G₀W₀@r2SCAN, with r2SCAN's spin-orbit correction predicts that Mg<sub>2</sub>Cd<sub>2</sub>Te<sub>3</sub>Se (Cm) (light: lamp, lifetime: 1, gap: G0W0, bands: semilocal) has a theoretical absorber band gap in the cell of 2.32 eV.